Calculated properties

Ta at the coincidence interface of Cu(111) with β-Si3N4(0001), one solute atom per 0.50 nm², matched at 9:1 surface cells, rotated by 0°, Si3N4 strained by -0.3% and -0.3%; r²SCAN (remark: this method missed its lab check; an idealized interface, with no sites tried inside the Si3N4; the fracture surfaces are metastable; the conductor would break within itself first); solute-induced change in the work of separation per solute atom in the Rice-Wang model, solute on the Cu side after fracture (negative = embrittling) 0.67 eV; change in work of separation per unit area (solute on the Cu fracture surface) 0.22 J/m2
β-nickel monoaluminide, Fe incorporated on the Al sublattice; GGA-PBEsol (remark: not checked against measurements); principal value of the isotropic elastic dipole tensor, P (positive = expansive) -1.4 eV
the gas-phase dissociation PGMEA⁺ (rearranged) → CH3CHOC(O)CH3 + CH2OMe⁺, parent molecule: 1-methoxy-2-propyl acetate; ωB97M-V//ωB97X-D3(BJ) (remark: not checked against measurements); energy change on dissociation at 0 K 2.20 eV
gas-phase reaction Ba(OEt)2 → Ba(OH)(OEt) + C2H4; ωB97M-V//PBE0-D3(BJ) (remark: not checked against measurements); ΔH_298K for the reaction 55.5 kJ mol⁻¹; ΔG_r at 298 K and 1 bar 8 kJ mol⁻¹; ΔG_r at 500 K and 1 bar -27 kJ mol⁻¹; ΔG_r at 700 K and 1 bar -62 kJ mol⁻¹
pristine (111) facet of Pt, ordered monolayer of the thiol C6H6S (R-SH → RS* + ½ H2, R = phenyl), surface density 5 molecules per nm², 2 in each cell; rev-vdW-DF2 (remark: this kind of calculation missed its lab check; such changes were mostly too negative); work-function modification Δϕ due to the coating -2.47 eV
reaction CF₂CFCF₂(g) + e⁻ → C₂F₃⁻(g) + CF₂(g), parent molecule: pentafluoroallyl radical; PBE0-D3(BJ)//ωB97X-D3(BJ) (remark: not checked against measurements); thermochemical threshold E_th(0 K) 1.44 eV
a rearranged form of hydroxylated hexagonal La2O3(0001), with OH, after replacing 10.0 OH per nm² by F, 1.20 nm² cell; RPBE//r2SCAN+rVV10 (remark: a rebuilt layer, which a real surface needn't reach); ΔV_vac relative to the unmodified surface, referenced to the bulk-like potential in the slab interior 1.38 eV
sinoite (disilicon dinitride oxide), Si vacancy, spin magnetic moments of 0 and 1 μB in charge states -2 and -3, respectively, metastable in charge state -2; r²SCAN (remark: a lower electronic state was found; one vibration describes it poorly; such barriers missed their lab check, and real ones can be far lower); classical electron-capture energy barrier from the crossing of the configuration-coordinate curves, initial charge -2 0.06 eV
Sc-doped monoclinic ZrO₂ (P21/c) with Sc on 6.25% of cation sites and charge-compensating vacancies on 1.56% of O sites, coherent with the (001) plane of the polar phase at +1% biaxial strain, in its own most stable orientation, one SQS supercell (Zr₃₀Sc₂O₆₃); GGA-PBEsol (remark: not checked against measurements); one third of the trace of the static dielectric tensor at fixed strain 21.0; clamped static out-of-plane κ for the long axis along the film normal and the 2-fold axis in the film plane 17.5; average high-frequency dielectric constant ε_∞ 5.27; smallest eigenvalue of the static ε_r tensor at zero strain change 17.3; intermediate principal static κ at fixed strain 22.6; largest principal static ε_r at constant strain 23.0
an isolated pair of neutral Ti and La atoms, lowest electronic state found, classical scattering by the repulsive part of the potential, by centre-of-mass energy; scalar-relativistic CCSD(T) (remark: not checked against measurements; less sure, as one determinant describes the pair poorly); diffusion cross-section Q⁽¹⁾ at E = 100 eV 4.56 Å²; diffusion cross-section Q⁽¹⁾ at E = 300 eV 2.82 Å²; diffusion cross-section Q⁽¹⁾ at E = 1000 eV 1.47 Å²; diffusion cross-section Q⁽¹⁾ at E = 3000 eV 0.765 Å²
clean Si-Co-Si trilayer-terminated CoSi₂(111), C atom (bonded to 2 H and C, and to Si of the surface; one of 2 alike) of intact adsorbed C2H4, adsorption density 0.91 nm⁻²; RPBE ΔSCF on r2SCAN+rVV10 geometries (remark: not checked against measurements); vacuum-referenced C 1s binding-energy shift (work function of the adsorbate-free surface added) vs. gas-phase C₂H₄ (C bonded to 2 H and C) -2.19 eV
gaseous Si(NCO)2, name: bis(isocyanato)silicon; binary-encounter-Bethe (BEB) theory on Hartree-Fock orbitals with an ωB97M-V threshold (remark: not checked against measurements); total EI cross section (10 eV) 0.0540 Å²; total EI cross section (12 eV) 0.389 Å²; total EI cross section (15 eV) 1.22 Å²; total EI cross section (20 eV) 2.98 Å²; total EI cross section (30 eV) 6.32 Å²; total EI cross section (50 eV) 9.46 Å²
gas-phase dissociation GaCl2(OSiMe3) → GaCl2 + OSiMe3; B2GP-PLYP-D3(BJ)//ωB97X-D3(BJ) (remark: not checked against measurements); bond cleavage energy at 0 K 4.58 eV
diamond cubic Si (Fd-3m), B on Si's site next to interstitial C, in its lowest form at each charge; HSE; algebraically smallest eigenvalue of P_ij, the elastic dipole tensor, in the -1 charge state with E_F at the valence-band edge (positive if the crystal expands) -9.8 eV; elastic dipole P_mid (intermediate eigenvalue, positive for outward expansion of the crystal), charge -1, E_F = VBM -5.4 eV; largest principal elastic dipole component, q = -1, Fermi level referenced to and set at the VBM (positive sign for lattice dilation) 8.1 eV
amorphous multicomponent oxide with In, Ga and Zn cations in a mole ratio of 2:1:2, O atom (bonded to 2 In and 2 Zn; 2.85 Å from the defect) at an O vacancy holding two H (charge +2; as one H on metal and a hydroxyl; the missing O was bonded to 3 In and 1 Ga; nearest metals Ga at 1.8 Å, In at 2.3 Å, In at 2.5 Å, In at 2.5 Å and Ga at 3.6 Å); r²SCAN (remark: such values missed their lab check; a learned potential made the glass; the sign means little, as η is near 1); C_Q (e²qQ/h) of ¹⁷O 1.16 MHz; asymmetry parameter of the nuclear quadrupole interaction 0.98
reaction IrCl(CO)3(g) + 1/2 H2(g) → Ir(s) + 3 CO(g) + HCl(g); ωB97M-V with measured sublimation enthalpies (remark: this method missed its lab check); Δ_rH(298 K) 1.04 eV
bare Cu(111), HfCl4 adsorbed on a full inhibitor layer of methanethiol (bound by MeSH → CH3S* + ½ H2; 6.1 per nm²), 1.48 nm² cell; optB88-vdW//r2SCAN+rVV10 (remark: not checked against measurements; the inhibitors move aside, over an unknown barrier); non-dissociative adsorption energy (negative if bound) -0.89 eV
bare Mo(110), reaction [C6H5N]H* + MoO2Cl2 → [C6H5N]MoO2Cl* + HCl at a full inhibitor layer of aniline (bound by aniline → C6H6N* + ½ H2; 2.6 per nm²), 1.54 nm² cell; optB88-vdW//r2SCAN+rVV10 (remark: not checked against measurements; the adsorbed precursor is ionized, so this holds only at about one per cell); activation energy from the adsorbed state 1.64 eV
initially clean TiN(100) after adsorption of 1.4 O atoms per nm², reaction 1/2 O2(g) → O(surface), 0.71 nm² slab cell; r2SCAN+rVV10 (remark: not checked against measurements; a rebuilt layer, which a real surface needn't reach); average ΔE of reaction over the coverage range from zero to the present coverage -3.27 eV
a free-standing (011) film of 8 cation layers cut from monoclinic (P21/c) ZrO2, with 1 × (O added as a peroxide) on each face per 38 Å² cell; r2SCAN+rVV10 (remark: not checked against measurements); mean surface M–(μ_2-O) bond distance 1.97 Å; average Bader charge of 2-fold coordinated surface O -1.20 e; mean surface M–(μ_3-O) bond distance 2.12 Å; average Bader charge of 3-fold coordinated surface O -1.32 e; mean bond length of peroxide O bound to 2 cations (at the surface) 2.25 Å; mean Bader charge of peroxide O bound to 2 cations (at the surface) -0.64 e
Sc + Zn system (two neutral atoms in free space), most stable electronic state found, E = 0 for the dissociated atoms; scalar-relativistic r2SCAN (remark: not checked against measurements); interatomic potential at 1.1 Å 55.70 eV; interatomic potential at 1.2 Å 36.56 eV; interatomic potential at 1.3 Å 24.39 eV; interatomic potential at 1.4 Å 16.53 eV; interatomic potential at 1.5 Å 11.35 eV; interatomic potential at 1.6 Å 7.809 eV
the gas-phase dissociative ionization e⁻ + n-C4H10 → nBu⁺ (rearranged) + H + 2 e⁻, parent molecule: butane; r2SCAN-D4//ωB97X-D3(BJ); thermochemical threshold E_th(0 K) 11.16 eV
an O vacancy near the interface of amorphous SiO2 on amorphous InGaZnO4, 3.3 Å into the amorphous InGaZnO4 from interface 1, at a site bonded to 1 Ga + 1 In + 2 Zn; r²SCAN (remark: one site in one model; shallow levels aren't counted; includes a wider rearrangement of the stack; a lower structure may be missing); Fermi-level-independent charge state in the band gap of amorphous InGaZnO₄ 2 e
O-site N dopant in amorphous InGaZnO (In/Ga/Zn = 10/1/1), where the host O had bonds of 1.86 Å to Ga and 2.18, 2.24 and 2.28 Å to In, Fermi level at the bottom of the conduction band, with respect to 1/2 N₂ and 1/2 O₂; r²SCAN (remark: a learned potential made the glass; not checked against measurements, and a related check on crystals missed; a single hole may be bound too weakly; one site in one model); E^f (q = 0) 4.86 eV